{"compound": "hexagonal VNi2Te3", "space_group": "P63/mmc", "method": "r²SCAN+rVV10", "density [g/cm³]": 7.65, "energy relative to competing phases [meV/atom]": 88, "cohesive energy (E_coh) [eV per atom]": 3.94, "Fermi-level density of states [per eV per atom]": 0.62}
{"compound": "pre-perovskite TiPbO3(110)", "method": "the study of adsorption in HSE06 (starting from r²SCAN's structures)", "ΔE_ads(OH) at the HSE06 level [eV]": 1.97}
{"compound": "wurtzite GaN", "space_group": "P63mc", "system": "interstitial N", "method": "r²SCAN, against HSE06's band edges", "donor level below the CBM [eV]": 1.20, "acceptor charge transition level referenced to the VBM [eV]": 2.61, "depth of the defect's deepest level from the nearer band edge [eV]": 1.20}
{"compound": "Cd5OS4", "space_group": "I-4m2", "system": "Bi on S's site", "method": "the study of a defect (r²SCAN, along one configuration coordinate)", "full width at half maximum of the defect emission at room temperature [eV]": 0.36, "defect Huang-Rhys factor S": 14.3}
{"compound": "anti-CdCl2-type Y2C", "method": "r2SCAN", "heat of formation [eV per atom]": -0.4}
{"compound": "orthorhombic GaBaN(111)", "space_group": "Cmcm", "method": "r2SCAN", "vacuum work function [eV]": 2.7}
{"compound": "NaBiF6", "space_group": "R-3", "method": "r²SCAN+rVV10", "density [g/cm³]": 4.88, "energy relative to competing phases [meV/atom]": -69, "cohesive energy (E_coh) [eV per atom]": 3.49}
{"compound": "tetragonal SnGa4Sb2Te", "space_group": "I-42m", "method": "r²SCAN+rVV10", "particle elongation (Gibbs–Wulff construction)": 1.027, "equilibrium crystal shape (ECS) flatness": 1, "Wulff area fraction of the main facet family [%]": 34, "mean specific surface energy of the Wulff polyhedron [J m-2]": 0.69, "formation energy of a 5-nanometer particle [eV per atom]": -0.030, "Wadell sphericity of the Wulff polyhedron": 0.96}
{"compound": "beta′-ZnAg", "method": "revTPSS", "density [g/cm³]": 9.54, "Fermi-level density of states [per eV per atom]": 0.24}
{"compound": "trigonal Sc2N", "space_group": "P-3m1", "method": "r2SCAN", "heat of formation [eV per atom]": -1.4}
{"compound": "triclinic NaAg7Hf4P8O32", "space_group": "P1", "method": "r²SCANh", "cell volume per atom [Å³ per atom]": 14}
{"compound": "monoclinic NiTaCs2Se4(001)", "space_group": "C2/c", "method": "r²SCAN+rVV10", "IP [eV]": 3.7}